DFT results

At the HSE06 level, C_Si near the 4H-SiC(11-20)/SiO2 interface (Δz = 0.9 Å into 4H-SiC from interface 1) (remark: one site in one model; this method missed its lab check) shows a transition level above valence band of 4H-SiC (0/-1) of 3.10 eV.